Relaxed structures from a DFT study of an ordered monolayer of the amine C10H6F17N (R-NH2 → RNH2*, R = 1H,1H,2H,2H-perfluorodecyl) on bare hexagonal La2O3(0001)

They can include metastable forms, forms that only their symmetry keeps from distorting, and reference structures, such as a clean host or a free molecule. Many lattices were held, and may come from another functional. Learned potentials proposed many of the starting structures, and made any amorphous part.

A slab (20 C, 34 F, 12 H, 16 La, 2 N and 24 O atoms), relaxed in rev-vdW-DF2 with the first 20 atoms held:
108
Lattice="-7.8573 0 0 0 -6.8046 0 0 0 42" pbc="T T F"
O -5.894 -5.671 1
O -1.966 -5.671 1
O -3.93 -2.268 1
O -0.001 -2.268 1
La -3.93 -4.537 1.603
La -0.001 -4.537 1.603
La -5.894 -1.135 1.603
La -1.965 -1.135 1.603
O -5.895 -3.402 3.106
O -1.966 -3.402 3.106
O -3.931 0 3.106
O -0.002 0 3.106
La -5.898 -5.674 4.585
La -1.969 -5.674 4.585
La -3.933 -2.271 4.585
La -0.005 -2.271 4.585
O -3.933 -4.539 5.241
O -0.004 -4.539 5.241
O -5.897 -1.137 5.241
O -1.969 -1.137 5.241
O -5.903 -5.681 7.023
O -1.964 -5.664 7.036
O -7.855 -2.28 7.023
O -3.937 -2.261 7.034
La -7.849 -4.542 7.699
La -3.945 -4.537 7.68
La -5.908 -1.138 7.7
La -1.957 -1.136 7.679
O -3.927 -6.774 9.186
O -5.863 -3.435 9.168
O -1.977 -3.371 9.186
O -0.036 -0.037 9.166
La -1.977 -5.675 10.632
La -3.924 -2.273 10.636
La -5.863 -5.672 10.743
La -0.032 -2.268 10.731
O -0.013 -4.574 11.291
O -5.886 -1.172 11.297
O -3.876 -4.496 11.368
O -2.025 -1.091 11.365
N -5.692 -5.629 13.495
N -0.255 -2.228 13.461
H -5.178 -4.754 13.639
H -0.636 -4.272 13.557
H -0.768 -1.347 13.571
H -5.338 -0.873 13.598
H -6.649 -5.512 13.84
H -2.047 -3.241 13.836
H -7.172 -2.122 13.855
H -3.934 -6.663 13.967
C -5.019 -6.768 14.134
C -0.974 -3.354 14.067
F -0.902 -5.834 15.537
C -0.74 -3.442 15.58
F -5.267 -2.456 15.6
C -5.337 -0.062 15.632
H -7.513 -3.436 15.78
H -6.431 -0.041 15.777
H -1.173 -2.571 16.097
H -4.917 -6.007 16.179
F -2.685 -4.689 16.193
C -1.304 -4.688 16.223
F -3.446 -1.377 16.262
C -4.826 -1.324 16.287
F -7.308 -5.051 17.627
C -0.805 -4.825 17.7
F -6.69 -1.605 17.704
C -5.326 -1.444 17.765
F -4.907 -3.778 17.995
F -1.32 -0.332 17.96
F -1.011 -3.62 18.311
F -5.059 -0.253 18.379
C -1.45 -5.932 18.593
C -4.73 -2.59 18.649
F -2.775 -5.637 18.718
F -3.394 -2.359 18.788
F -7.35 -6.295 19.914
F -6.695 -3.005 19.939
C -0.827 -6.041 20.037
C -5.374 -2.694 20.084
F -4.851 -4.991 20.436
F -1.199 -1.566 20.375
F -1.002 -4.839 20.656
F -5.266 -1.474 20.682
C -1.451 -0.354 20.947
C -4.732 -3.77 21.032
F -2.8 -0.16 21.008
F -3.41 -3.477 21.195
F -6.702 -4.247 22.284
F -7.389 -0.517 22.359
C -0.888 -0.375 22.417
C -5.406 -3.854 22.453
F -1.091 -2.73 22.784
F -4.786 -6.114 22.909
F -1.187 -5.994 23.021
F -5.39 -2.62 23.033
C -1.455 -1.528 23.314
F -2.817 -1.446 23.346
C -4.733 -4.86 23.445
F -3.43 -4.509 23.64
F -6.71 -5.236 24.784
C -0.963 -1.511 24.8
C -5.396 -4.93 24.863
F -7.471 -1.572 24.869
F -1.475 -2.598 25.423
F -1.388 -0.404 25.444
F -5.258 -3.757 25.517
F -4.769 -5.898 25.57

A slab (20 C, 34 F, 12 H, 16 La, 2 N and 24 O atoms), relaxed in rev-vdW-DF2 with the first 20 atoms held:
108
Lattice="-7.8573 0 0 0 -6.8046 0 0 0 42" pbc="T T F"
O -5.894 -5.671 1
O -1.966 -5.671 1
O -3.93 -2.268 1
O -0.001 -2.268 1
La -3.93 -4.537 1.603
La -0.001 -4.537 1.603
La -5.894 -1.135 1.603
La -1.965 -1.135 1.603
O -5.895 -3.402 3.106
O -1.966 -3.402 3.106
O -3.931 0 3.106
O -0.002 0 3.106
La -5.898 -5.674 4.585
La -1.969 -5.674 4.585
La -3.933 -2.271 4.585
La -0.005 -2.271 4.585
O -3.933 -4.539 5.241
O -0.004 -4.539 5.241
O -5.897 -1.137 5.241
O -1.969 -1.137 5.241
O -5.9 -5.671 7.046
O -1.966 -5.665 7.026
O -3.926 -2.267 7
O -0.01 -2.279 7.051
La -3.927 -4.52 7.697
La -0.007 -4.548 7.685
La -5.879 -1.151 7.684
La -1.985 -1.125 7.692
O -5.83 -3.375 9.154
O -2.014 -3.386 9.204
O -3.943 -0.021 9.183
O -0.028 -0.014 9.17
La -5.877 -5.671 10.615
La -0.022 -2.241 10.602
La -1.926 -5.667 10.744
La -3.923 -2.285 10.775
O -7.793 -4.493 11.225
O -5.968 -1.105 11.338
O -3.962 -4.578 11.364
O -1.95 -1.147 11.362
H -5.546 -2.088 13.028
N -1.986 -5.284 13.444
H -2.99 -5.073 13.351
N -4.64 -2.248 13.501
H -1.509 -3.256 13.628
H -4.38 -0.196 13.678
H -1.883 -6.179 13.933
H -4.686 -3.113 14.05
H -0.206 -4.373 14.088
C -1.293 -4.202 14.154
C -4.336 -1.084 14.332
H -3.306 -1.172 14.707
H -6.34 -0.768 15.154
C -5.308 -0.918 15.514
C -1.762 -4.132 15.613
H -2.856 -4.002 15.634
F -5.209 -5.345 15.772
F -1.298 -1.788 15.891
H -1.549 -5.089 16.117
H -5.302 -1.834 16.126
C -4.946 -6.556 16.411
C -1.155 -3.043 16.472
F -7.656 -3.237 16.642
F -3.593 -6.56 16.688
F -7.055 -6.448 17.464
F -3.197 -2.818 17.625
C -5.722 -6.579 17.766
C -1.858 -3.026 17.87
F -5.596 -4.268 18.329
F -5.515 -1.013 18.314
F -1.696 -4.279 18.397
F -1.667 -0.731 18.471
C -5.337 -5.507 18.844
C -1.407 -1.984 18.946
F -4.001 -5.615 19.094
F -0.064 -2.119 19.14
F -7.44 -5.57 19.959
F -3.482 -2.135 20.122
C -6.1 -5.66 20.211
C -2.133 -2.166 20.335
F -5.818 -0.09 20.719
F -6.057 -3.353 20.834
F -1.785 -3.388 20.834
F -2.139 -6.658 20.953
C -5.726 -4.59 21.305
C -1.786 -1.084 21.422
F -4.379 -4.64 21.521
F -0.438 -1.113 21.634
F -7.797 -4.791 22.474
F -3.864 -1.248 22.582
C -6.448 -4.809 22.686
C -2.516 -1.311 22.798
F -6.087 -6.029 23.18
F -6.484 -2.502 23.336
F -2.196 -2.55 23.272
F -2.505 -5.823 23.487
C -6.117 -3.738 23.781
C -2.162 -0.268 23.912
F -4.774 -3.747 24.025
F -0.819 -0.308 24.157
F -0.32 -3.936 25.019
C -6.834 -3.96 25.157
F -4.223 -0.472 25.151
C -2.879 -0.503 25.285
F -6.468 -5.133 25.716
F -2.519 -1.685 25.828
F -6.467 -2.953 25.985
F -2.506 -6.314 26.125

A slab (20 C, 34 F, 12 H, 16 La, 2 N and 24 O atoms), relaxed in rev-vdW-DF2 with the first 20 atoms held:
108
Lattice="-7.8573 0 0 0 -6.8046 0 0 0 42" pbc="T T F"
O -5.894 -5.671 1
O -1.966 -5.671 1
O -3.93 -2.268 1
O -0.001 -2.268 1
La -3.93 -4.537 1.603
La -0.001 -4.537 1.603
La -5.894 -1.135 1.603
La -1.965 -1.135 1.603
O -5.895 -3.402 3.106
O -1.966 -3.402 3.106
O -3.931 0 3.106
O -0.002 0 3.106
La -5.898 -5.674 4.585
La -1.969 -5.674 4.585
La -3.933 -2.271 4.585
La -0.005 -2.271 4.585
O -3.933 -4.539 5.241
O -0.004 -4.539 5.241
O -5.897 -1.137 5.241
O -1.969 -1.137 5.241
O -5.892 -5.671 7.043
O -1.974 -5.676 7.009
O -3.93 -2.275 7.028
O -0.005 -2.26 7.039
La -3.916 -4.541 7.696
La -0.022 -4.541 7.684
La -5.887 -1.139 7.677
La -1.977 -1.126 7.698
O -0.033 -6.766 9.182
O -5.899 -3.388 9.181
O -1.934 -3.429 9.174
O -3.93 -0.015 9.173
La -5.891 -5.661 10.615
La -0.005 -2.263 10.626
La -3.968 -2.274 10.711
La -1.953 -5.687 10.786
O -3.939 -4.567 11.301
O -1.953 -1.171 11.327
O -5.955 -1.085 11.31
O -7.786 -4.488 11.371
H -0.556 -4.956 13.152
N -3.972 -2.091 13.398
H -2.983 -1.818 13.446
N -1.322 -5.527 13.553
H -4.545 -1.264 13.59
H -0.213 -0.49 13.591
H -3.952 -4.138 13.795
H -1.909 -4.946 14.156
C -0.838 -6.7 14.277
H -5.402 -3.284 14.346
C -4.304 -3.212 14.28
H -1.711 -0.514 14.539
H -6.883 -6.045 15.351
C -0.054 -6.38 15.569
H -2.6 -2.898 15.59
C -3.691 -3.04 15.676
F -7.236 -1.851 15.855
F -3.455 -5.395 16.019
H -0.557 -5.571 16.121
H -4.096 -2.139 16.166
C -7.856 -0.779 16.487
C -3.926 -4.215 16.596
F -5.274 -4.402 16.816
F -1.287 -1.195 16.78
F -5.765 -0.487 17.559
F -1.842 -4.026 17.682
C -7.109 -0.523 17.84
C -3.19 -4.028 17.962
F -7.49 -6.096 18.298
F -3.536 -2.794 18.438
F -7.028 -2.806 18.493
F -3.091 -6.314 18.6
C -7.366 -1.573 18.978
C -3.456 -5.088 19.082
F -0.839 -1.559 19.282
F -4.793 -5.093 19.354
F -5.236 -1.352 20.044
F -1.339 -4.822 20.154
C -6.573 -1.313 20.313
C -2.678 -4.814 20.424
F -6.902 -0.067 20.762
F -3.033 -3.577 20.876
F -6.523 -3.594 21.017
F -2.601 -0.291 21.123
C -6.877 -2.352 21.459
C -2.957 -5.856 21.569
F -0.359 -2.337 21.722
F -4.294 -5.847 21.845
F -0.838 -5.592 22.639
F -4.773 -2.091 22.567
C -6.118 -2.069 22.807
C -2.178 -5.564 22.903
F -2.52 -4.319 23.346
F -6.471 -0.829 23.256
F -6.051 -4.347 23.545
F -2.113 -1.031 23.658
C -6.419 -3.098 23.952
C -2.462 -6.58 24.062
F -7.757 -3.092 24.226
F -3.794 -6.561 24.364
F -4.338 -2.845 25.144
F -0.355 -6.296 25.202
C -5.679 -2.817 25.304
C -1.691 -6.29 25.395
F -6.038 -1.621 25.817
F -2.055 -5.099 25.917
F -6.03 -3.787 26.18
F -2.004 -0.461 26.28

A slab (20 C, 34 F, 12 H, 20 La, 2 N and 30 O atoms), relaxed in rev-vdW-DF2 with the first 25 atoms held:
118
Lattice="-9.8216 3.4023 0 0 -6.8046 0 0 0 42" pbc="T T F"
O -1.966 -5.671 1
O -7.859 -2.269 1
O -3.93 -2.269 1
O -0.001 -2.269 1
O -5.894 1.134 1
La -3.93 -4.537 1.603
La -0.001 -4.537 1.603
La -5.894 -1.135 1.603
La -1.965 -1.135 1.603
La -7.858 2.267 1.603
O -5.895 -3.402 3.106
O -1.966 -3.402 3.106
O -7.859 0 3.106
O -3.931 0 3.106
O -0.002 0 3.106
La -1.969 -5.674 4.585
La -7.862 -2.271 4.585
La -3.933 -2.271 4.585
La -0.005 -2.271 4.585
La -5.898 1.131 4.585
O -3.933 -4.539 5.241
O -0.004 -4.539 5.241
O -5.897 -1.137 5.241
O -1.968 -1.137 5.241
O -7.861 2.265 5.241
O -1.962 -5.673 7.035
O -7.864 -2.253 7.029
O -3.941 -2.283 7.022
O -0.007 -2.278 7.029
O -5.886 1.128 7.03
La -3.925 -4.544 7.7
La -0.008 -4.536 7.69
La -5.888 -1.137 7.692
La -1.983 -1.146 7.693
La -7.857 2.273 7.674
O -5.955 -3.418 9.185
O -1.988 -3.394 9.167
O -3.901 -0.041 9.162
O -7.841 0.053 9.183
O -9.79 3.366 9.189
La -9.793 1.152 10.638
La -1.967 -5.66 10.703
La -7.85 -2.279 10.693
La -3.928 -2.269 10.73
La -5.935 1.13 10.665
O 0 -4.512 11.245
O -3.963 -4.595 11.27
O -5.899 -1.127 11.289
O -1.921 -1.173 11.359
O -7.863 2.284 11.4
H -2.043 -0.255 13.047
H -3.488 -3.715 13.249
H -9.653 -3.056 13.369
N -3.705 -2.728 13.435
N -1.886 -6.129 13.482
F -7.899 -1.107 13.551
H -0.509 -3.983 13.761
H -2.861 -2.247 13.752
C -0.564 -6.11 14.118
H -5.562 -3.375 14.142
H -5.363 -1.627 14.097
H -2.63 0.844 14.164
C -4.843 -2.564 14.345
C -0.218 -4.684 14.562
C -8.557 -1.109 14.776
F -8.702 1.266 14.859
H -0.488 0.011 14.984
F -6.732 0.323 15.259
H -0.762 -4.418 15.483
F -8.008 -2.168 15.479
C -8.078 0.208 15.473
F -4.077 -0.244 15.652
C -4.518 -2.582 15.851
F -2.324 -1.592 15.902
H -4.001 -3.509 16.15
C -3.655 -1.408 16.274
H -5.461 -2.528 16.42
C -8.343 0.316 17.018
F -9.699 0.314 17.216
F -8.4 2.693 17.2
F -2.684 -5.766 17.424
F -6.42 1.695 17.375
F -7.809 -0.77 17.649
C -7.746 1.603 17.696
C -3.656 -1.139 17.805
F -4.94 -0.822 18.169
C -2.695 -0.001 18.318
F -3.304 -2.305 18.433
F -1.429 -0.503 18.402
F -6.273 -3.361 19.293
C -7.86 1.636 19.263
F -1.387 -4.601 19.536
F -4.204 1.376 19.536
F -8.411 -2.869 19.614
F -9.153 1.389 19.618
C -3.119 0.566 19.718
F -7.066 0.656 19.783
C -7.432 -3.782 19.882
C -2.003 -5.409 20.45
F -3.47 -0.483 20.516
F -1.086 -6.276 20.968
F -3.25 -3.469 21.079
C -7.201 -3.819 21.43
F -5.878 -1.812 21.505
C -2.566 -4.522 21.617
F -6.119 -4.6 21.705
F -0.448 -3.436 21.836
F -8.014 -1.622 21.992
F -8.304 2.446 22.03
C -6.934 -2.424 22.088
F -3.426 -5.284 22.356
C -1.473 -3.948 22.578
F -2.209 -1.67 22.831
F -0.999 -4.955 23.365
F -6.654 -2.618 23.396
C -1.98 -2.806 23.523
F -3.119 -3.177 24.151
F -1.03 -2.559 24.45

A slab (20 C, 34 F, 12 H, 20 La, 2 N and 30 O atoms), relaxed in rev-vdW-DF2 with the first 25 atoms held:
118
Lattice="-9.8216 3.4023 0 0 -6.8046 0 0 0 42" pbc="T T F"
O -1.966 -5.671 1
O -7.859 -2.269 1
O -3.93 -2.269 1
O -0.001 -2.269 1
O -5.894 1.134 1
La -3.93 -4.537 1.603
La -0.001 -4.537 1.603
La -5.894 -1.135 1.603
La -1.965 -1.135 1.603
La -7.858 2.267 1.603
O -5.895 -3.402 3.106
O -1.966 -3.402 3.106
O -7.859 0 3.106
O -3.931 0 3.106
O -0.002 0 3.106
La -1.969 -5.674 4.585
La -7.862 -2.271 4.585
La -3.933 -2.271 4.585
La -0.005 -2.271 4.585
La -5.898 1.131 4.585
O -3.933 -4.539 5.241
O -0.004 -4.539 5.241
O -5.897 -1.137 5.241
O -1.968 -1.137 5.241
O -7.861 2.265 5.241
O -1.978 -5.673 7.013
O -7.864 -2.273 7.025
O -3.925 -2.283 7.042
O -9.819 1.145 7.041
O -5.896 1.133 7.029
La -3.933 -4.557 7.705
La -0.017 -4.543 7.683
La -5.895 -1.139 7.683
La -1.968 -1.124 7.687
La -7.85 2.27 7.689
O -0.03 -6.754 9.188
O -5.912 -3.385 9.155
O -1.908 -3.416 9.181
O -7.869 -0.023 9.191
O -3.937 -0.033 9.165
La -7.853 -2.26 10.646
La -3.941 -2.268 10.612
La -0.017 -2.282 10.647
La -5.923 1.111 10.739
La -1.944 -5.677 10.771
O -3.919 -4.518 11.249
O -5.88 -1.174 11.322
O -1.981 -1.173 11.318
O -7.908 2.286 11.296
O -9.754 -1.099 11.405
H -4.882 -4.694 13.241
H -0.659 -5.117 13.291
H -3.05 -0.814 13.394
N -5.636 1.437 13.424
N -1.543 -5.593 13.527
H -7.256 -4.083 13.699
H -0.612 -0.633 13.778
H -5.204 0.606 13.834
H -8.103 0.389 13.939
H -2.121 -4.919 14.032
C -1.326 0.002 14.326
C -6.674 2.002 14.298
F -3.641 -2.881 14.381
C -2.667 -0.726 14.426
F -1.43 -2.766 14.567
C -7.65 0.932 14.787
F -6.285 -1.031 14.937
C -2.608 -2.142 14.951
H -3.389 -0.152 15.03
H -6.252 -4.27 15.166
H -0.908 0.205 15.329
H -8.459 1.419 15.354
C -6.982 -0.093 15.691
F -8.803 -1.595 15.766
F -3.913 -4.381 16.482
C -2.734 -2.288 16.503
F -6.053 0.509 16.516
C -7.98 -0.875 16.598
F -1.704 -4.42 16.698
F -3.84 -1.584 16.895
F -6.481 -2.697 17.037
C -2.843 -3.753 17.061
F -1.627 -1.701 17.06
F -8.744 0.039 17.277
F -9 -3.534 17.568
C -7.34 -1.834 17.664
C -8.368 -2.713 18.462
F -6.635 -1.066 18.539
C -3.02 -3.864 18.619
F -2.218 0.681 18.633
F -4.411 1.001 18.706
F -4.125 -3.147 18.976
F -9.294 -1.899 19.048
F -7.034 2.18 18.968
C -3.209 -5.336 19.146
F -1.919 -3.328 19.222
C -7.729 -3.619 19.58
F -0.044 -1.28 19.811
F -6.867 -2.886 20.338
F -8.128 0.263 20.547
C -8.798 2.552 20.544
F -2.906 -1.023 20.623
C -3.169 -5.456 20.715
F -4.951 -0.232 20.987
F -1.888 -5.238 21.132
F -3.979 -4.501 21.258
C -3.627 -0.05 21.255
F -9.218 -3.289 21.415
C -8.254 1.339 21.373
F -7.028 1.657 21.885
F -0.618 -2.685 22.148
C -9.166 0.903 22.567
C -3.439 -0.258 22.794
F -3.922 -1.48 23.115
F -8.697 -0.265 23.061
F -2.137 -0.204 23.146
F -4.122 0.677 23.489
F -9.155 1.824 23.552

A slab (20 C, 34 F, 12 H, 20 La, 2 N and 30 O atoms), relaxed in rev-vdW-DF2 with the first 25 atoms held:
118
Lattice="-9.8216 3.4023 0 0 -6.8046 0 0 0 42" pbc="T T F"
O -1.966 -5.671 1
O -7.859 -2.269 1
O -3.93 -2.269 1
O -0.001 -2.269 1
O -5.894 1.134 1
La -3.93 -4.537 1.603
La -0.001 -4.537 1.603
La -5.894 -1.135 1.603
La -1.965 -1.135 1.603
La -7.858 2.267 1.603
O -5.895 -3.402 3.106
O -1.966 -3.402 3.106
O -7.859 0 3.106
O -3.931 0 3.106
O -0.002 0 3.106
La -1.969 -5.674 4.585
La -7.862 -2.271 4.585
La -3.933 -2.271 4.585
La -0.005 -2.271 4.585
La -5.898 1.131 4.585
O -3.933 -4.539 5.241
O -0.004 -4.539 5.241
O -5.897 -1.137 5.241
O -1.968 -1.137 5.241
O -7.861 2.265 5.241
O -3.936 -2.258 7.009
O -0.01 -2.293 7.011
O -5.885 1.134 7.016
O -1.962 -5.672 7.053
O -7.861 -2.268 7.061
La -3.933 -4.512 7.686
La -0.006 -4.534 7.695
La -1.963 -1.155 7.701
La -5.884 -1.124 7.682
La -7.871 2.237 7.682
O -7.812 0.043 9.142
O -5.865 -3.419 9.193
O -2.031 -3.378 9.18
O -3.929 0.014 9.208
O -9.816 3.316 9.157
La -1.992 -5.682 10.62
La -7.849 -2.291 10.569
La -5.884 1.132 10.669
La -3.935 -2.272 10.789
La -9.801 1.155 10.768
O -9.808 -1.182 11.151
O -5.957 -1.123 11.329
O -7.807 2.295 11.336
O -3.913 -4.566 11.397
O -1.95 -1.096 11.363
H -6.399 -2.553 13.163
H -1.56 -3.912 13.36
N -9.804 0.845 13.545
N -3.743 -2.062 13.56
H -3.068 -1.292 13.599
H -9.805 -1.233 13.586
H -3.244 -2.932 13.768
H -5.484 -3.884 13.885
C -0.623 -3.813 13.936
H -0.489 -1.737 13.894
H -8.843 0.911 13.893
C -5.942 -2.903 14.102
H -5.258 -0.87 14.378
F -8.231 -3.445 14.474
C -4.862 -1.891 14.498
F -1.118 -6.321 15.114
F -2.991 -5.128 15.104
C -7.051 -3.092 15.111
C -0.922 -3.968 15.437
F -6.695 1.404 15.42
H -4.563 -2.011 15.553
C -1.732 -5.221 15.691
H -1.493 -3.109 15.826
F -7.32 -1.914 15.788
H -9.805 -0.635 16.013
C -6.745 -4.227 16.142
F -5.503 -4 16.674
F -2.498 -1.01 16.757
F -8.982 2.105 16.805
C -1.95 -5.519 17.201
F -4.146 0.354 17.339
C -7.747 2.391 17.329
C -2.837 0.045 17.564
F -7.09 0.108 17.653
F -0.715 -5.696 17.772
F -2.533 -4.409 17.756
F -7.816 -3.241 18.019
C -7.352 1.254 18.348
F -4.224 -2.173 18.601
F -9.532 0.393 18.762
F -6.226 1.653 19.003
F -1.5 -1.123 19.139
C -2.663 -0.417 19.054
C -8.459 0.936 19.414
C -3.825 -1.319 19.591
F -4.866 -0.509 19.927
F -2.575 0.686 19.85
F -7.501 -1.184 19.951
F -8.821 2.108 20.011
F -2.684 -3.233 20.445
C -8.032 -0.073 20.538
F -0.225 -4.744 20.723
F -5.603 -3.145 20.797
C -3.425 -2.163 20.854
F -7.088 0.524 21.323
C -9.212 -0.548 21.454
C -4.654 -2.69 21.667
F -2.666 -1.384 21.68
F -0.082 -2.862 21.904
F -4.074 -5.003 21.989
F -8.086 -2.478 22.338
F -5.169 -1.66 22.397
C -4.334 -3.859 22.656
C -8.785 -1.381 22.709
F -0.087 -5.182 23.349
F -5.409 -4.061 23.45
F -3.269 -3.546 23.43
F -8.04 -0.649 23.562

A slab (20 C, 34 F, 12 H, 20 La, 2 N and 30 O atoms), relaxed in rev-vdW-DF2 with the first 25 atoms held:
118
Lattice="-9.8216 3.4023 0 0 -6.8046 0 0 0 42" pbc="T T F"
O -1.966 -5.671 1
O -7.859 -2.269 1
O -3.93 -2.269 1
O -0.001 -2.269 1
O -5.894 1.134 1
La -3.93 -4.537 1.603
La -0.001 -4.537 1.603
La -5.894 -1.135 1.603
La -1.965 -1.135 1.603
La -7.858 2.267 1.603
O -5.895 -3.402 3.106
O -1.966 -3.402 3.106
O -7.859 0 3.106
O -3.931 0 3.106
O -0.002 0 3.106
La -1.969 -5.674 4.585
La -7.862 -2.271 4.585
La -3.933 -2.271 4.585
La -0.005 -2.271 4.585
La -5.898 1.131 4.585
O -3.933 -4.539 5.241
O -0.004 -4.539 5.241
O -5.897 -1.137 5.241
O -1.968 -1.137 5.241
O -7.861 2.265 5.241
O -1.942 -5.661 7.022
O -3.952 -2.267 7.045
O -0.023 -2.265 7.014
O -5.894 1.082 7.021
O -7.848 -2.252 7.057
La -3.939 -4.556 7.689
La -9.815 -1.113 7.679
La -5.887 -1.145 7.735
La -1.984 -1.126 7.68
La -7.852 2.255 7.68
O -3.809 0.048 9.136
O -5.915 -3.609 9.16
O -9.791 -3.411 9.23
O -2.007 -3.378 9.216
O -7.963 0.098 9.172
La -1.966 -5.68 10.653
La -7.917 -2.275 10.722
La -3.854 -2.273 10.748
La -9.803 1.148 10.668
La -5.913 1.172 10.666
O -5.88 -1.164 10.951
O -0.044 -4.504 11.347
O -3.928 -4.608 11.388
O -1.925 -1.105 11.37
O -7.859 2.237 11.471
H -3.824 -3.759 13.087
N -7.751 -2.237 13.432
H -8.15 -3.185 13.462
N -3.744 -2.809 13.502
H -1.652 -2.716 13.525
H -6.757 -2.354 13.645
F -5.643 -0.057 13.595
H -7.971 0.618 13.62
H -4.533 -2.681 14.143
H -9.458 -1.269 14.13
C -2.485 -2.672 14.247
H -2.546 -0.505 14.216
C -8.406 -1.383 14.435
C -7.814 0.029 14.544
C -6.323 0.031 14.805
F -6.232 -4.4 14.955
H -2.343 -3.479 14.988
C -2.491 -1.319 14.96
F -0.14 -0.928 15.053
F -4.347 1.26 15.257
H -8.389 -1.846 15.438
H -8.332 0.554 15.36
F -5.923 -1.084 15.539
C -5.689 1.269 15.518
H -3.383 -1.254 15.603
C -1.281 -1.097 15.83
F -1.284 -5.524 16.002
F -1.038 -2.192 16.646
C -1.4 0.147 16.771
F -4.212 -3.675 17.004
C -5.869 1.366 17.069
F -2.642 0.142 17.342
F -7.199 1.247 17.364
F -8.967 -3.589 17.474
F -6.311 -3.132 17.452
C -5.346 -4.067 17.668
F -5.218 0.326 17.656
F -9.159 -1.036 17.824
C -0.364 -6.596 17.939
C -0.197 -5.176 18.593
F -1.405 -4.549 18.625
F -0.773 -0.665 18.906
C -4.999 -4.116 19.198
F -3.3 -2.44 19.233
F -4.004 -5.024 19.392
F -5.401 -1.767 19.464
C -4.511 -2.745 19.791
F -6.117 -4.52 19.874
F -7.667 -0.26 20.022
F -8.442 -2.764 20.085
C -9.451 -1.844 20.056
F -9.735 0.521 20.2
C -8.892 -0.479 20.585
F -0.633 -5.654 20.889
F -3.923 -0.371 21.338
C -4.354 -2.74 21.351
F -2.2 -1.706 21.626
F -3.745 -3.887 21.772
F -5.596 -2.672 21.909
C -3.511 -1.534 21.894
C -8.744 -0.427 22.145
F -8.169 1.902 22.103
F -6.522 0.468 22.382
F -8.225 -1.61 22.59
F -0.154 -3.648 22.698
C -7.818 0.723 22.665
F -3.672 -1.459 23.233
F -7.953 0.821 24.005

A slab (10 C, 17 F, 6 H, 12 La, 1 N and 18 O atoms), relaxed in rev-vdW-DF2 with the first 15 atoms held:
64
Lattice="-5.893 -3.4023 0 0 -6.8046 0 0 0 42" pbc="T T F"
O -1.966 -5.671 1
O -3.93 -2.269 1
O -0.001 -2.269 1
La -3.93 -4.537 1.603
La -0.001 -4.537 1.603
La -1.965 -1.135 1.603
O -3.931 -6.804 3.106
O -0.002 -6.804 3.106
O -1.966 -3.402 3.106
La -1.969 -5.674 4.585
La -3.933 -2.271 4.585
La -0.005 -2.271 4.585
O -3.933 -4.539 5.241
O -0.004 -4.539 5.241
O -1.968 -1.137 5.241
O -1.965 -5.671 7.029
O -3.934 -2.273 7.017
O -0.01 -2.271 7.038
La -5.886 -7.945 7.69
La -1.982 -7.939 7.689
La -3.933 -4.537 7.688
O -3.925 -6.802 9.155
O -0.005 -6.804 9.182
O -1.982 -3.411 9.19
La -0.011 -2.267 10.639
La -1.959 -5.657 10.657
La -3.932 -2.281 10.762
O -1.947 -7.92 11.326
O -3.944 -4.595 11.332
O -0.018 -4.511 11.301
H -3.211 -7.074 13.059
H -4.053 -3.547 13.544
N -4.133 -2.526 13.504
H -5.111 -9.084 13.68
F -1.864 -5.308 13.772
C -3.271 -7.169 14.155
H -2.217 -2.245 14.27
C -3.233 -8.668 14.457
H -4.216 -6.708 14.487
F -0.936 -7.081 14.74
C -2.109 -6.349 14.672
H -3.486 -2.067 15.514
F -0.596 -4.08 15.668
F -3.403 -4.839 15.938
C -2.33 -5.685 16.063
C -1.106 -4.888 16.65
F -2.663 -6.672 16.954
F -0.146 -5.791 17.009
F -5.647 -5.769 17.448
F -2.405 -3.093 17.552
C -1.436 -3.99 17.899
C -0.213 -3.17 18.454
F -5.119 -7.443 18.815
F -1.911 -4.806 18.884
F -4.771 -4.01 19.191
F -1.546 -1.392 19.35
C -0.545 -2.256 19.691
C -5.225 -4.806 20.204
F -4.223 -5.644 20.599
F -0.974 -3.051 20.715
F -0.577 -6.339 21.072
C -5.541 -3.858 21.409
F -4.398 -3.215 21.744
F -0.084 -1.152 22.479

A slab (10 C, 17 F, 6 H, 12 La, 1 N and 18 O atoms), relaxed in rev-vdW-DF2 with the first 15 atoms held:
64
Lattice="-5.893 -3.4023 0 0 -6.8046 0 0 0 42" pbc="T T F"
O -1.966 -5.671 1
O -3.93 -2.269 1
O -0.001 -2.269 1
La -3.93 -4.537 1.603
La -0.001 -4.537 1.603
La -1.965 -1.135 1.603
O -3.931 -6.804 3.106
O -0.002 -6.804 3.106
O -1.966 -3.402 3.106
La -1.969 -5.674 4.585
La -3.933 -2.271 4.585
La -0.005 -2.271 4.585
O -3.933 -4.539 5.241
O -0.004 -4.539 5.241
O -1.968 -1.137 5.241
O -5.891 -5.679 7.036
O -1.968 -5.665 7.039
O -3.938 -2.278 7.015
La -5.885 -7.949 7.69
La -3.936 -4.533 7.691
La -1.979 -1.143 7.686
O -3.906 -6.832 9.17
O -1.969 -3.371 9.185
O -0.026 -0.019 9.175
La -1.964 -5.682 10.634
La -0.015 -2.271 10.648
La -3.914 -2.266 10.776
O -3.931 -4.598 11.296
O -0.031 -4.523 11.304
O -1.934 -7.912 11.383
H -4.975 -3.297 13.363
N -4.218 -2.61 13.449
H -3.021 -6.994 13.69
H -5.412 -7.753 13.832
H -3.43 -3.136 13.841
C -4.622 -8.324 14.347
C -3.412 -7.428 14.626
F -4.704 -5.463 15.037
F -2.088 -4.758 15.009
H -2.6 -8.024 15.077
H -5.03 -8.697 15.302
C -3.776 -6.331 15.596
C -2.566 -5.471 16.086
F -1.58 -6.328 16.495
F -4.367 -6.872 16.722
F -1.283 -2.798 16.699
F -3.874 -3.631 16.842
C -2.878 -4.474 17.26
C -1.665 -3.599 17.74
F -0.64 -4.433 18.072
F -3.32 -5.194 18.328
F -0.292 -1.07 18.471
F -2.992 -1.836 18.634
C -1.982 -2.686 18.983
C -0.765 -1.835 19.499
F -5.675 -6.091 19.91
F -2.394 -3.478 20.015
F -5.297 -9.442 20.258
F -2.071 -6.797 20.301
C -1.109 -0.878 20.694
C -5.797 -3.436 21.228
F -4.812 -4.231 21.696
F -1.582 -1.612 21.741
F -0.349 -6.058 22.239
